Calculated properties

Q: What does PBEsol give for Mn on the Al site (Mn_Al) (site 1 of 2) in Al4Zr2C5 (space group R-3m, #166) (site fraction 1/12)?
A: The substitution energy is 0.74 eV.

Q: What does mBEEF give for In on the Sn site (In_Sn) in ordered Mg2Si0.25Sn0.75 (space group Pm-3m, #221) (site fraction 1/6) (remark: doubtful: it includes the strain energy of another functional's geometry)?
A: The substitution energy is 0.63 eV.

Q: What does TM give for Mg on the Cu site (Mg_Cu) in NaCuHf2Se5 (space group P2_1/m, #11) (site fraction 1/4) (remark: doubtful: it includes the strain energy of another functional's geometry)?
A: The substitution energy is -0.51 eV.

Task: estimate the MACE-MPA-0 (machine-learned potential) result for Al on the Zn site (Al_Zn) in Sc4AgZn (space group P4/mmm, #123) (site fraction 1/4).
Answer: substitution energy -0.16 eV

Q: What does BEEF-vdW give for Mg on a lattice site (Mg_Ta) in Ta (tantalum) (space group Im-3m, #229) (site fraction 1/32)?
A: The substitution energy is 1.21 eV.

Q: What does r2SCAN+rVV10 give for Si on the N site (Si_N) (next to 1 Al and 3 Ga) in ordered In0.125Ga0.625Al0.25N (space group P-4m2, #115) (site fraction 1/16)?
A: The substitution energy is 5.78 eV.

Q: What does r2SCAN give for Mo substituting for Sb in Y6Sb2As3Te (space group P-1) (1 in 6) (remark: doubtful)?
A: The substitution energy is 6.35 eV.

Q: What does PBEsol give for Ge on the Ga site (Ge_Ga) in Au3Ag3Ga (space group P6_3/m, #176) (site fraction 1/4) (remark: doubtful)?
A: The substitution energy is 0.51 eV.

Task: estimate the vdW-DF result for Ge on the N site (Ge_N) (5-fold site) in CsLi2H6N3 (space group Cmcm, #63) (site fraction 1/12) (remark: doubtful: it includes the strain energy of another functional's geometry).
Answer: substitution energy 2.38 eV

Task: estimate the r2SCAN+rVV10 result for Mn on the Ni site (Mn_Ni) in Ti4NiC2 (space group Cmcm, #63) (site fraction 1/6).
Answer: substitution energy 1.37 eV

Q: What does HSE06 give for Mg on the Hg site (Mg_Hg) in RhHg2 (space group P4/mmm, #123) (site fraction 1/16)?
A: The substitution energy is -0.75 eV.

Task: estimate the r2SCAN result for Al substituting for Ga in Sr5Ga2Bi (space group Fmmm) (1 in 8) (remark: doubtful: it includes the strain energy of another functional's geometry).
Answer: substitution energy 0.60 eV